BaIrIn2 (Cmcm), face: (0 1 0), rich: In by r2SCAN → (010) surface energy for the lowest-energy termination under the most In-rich conditions 0.51 J/m^2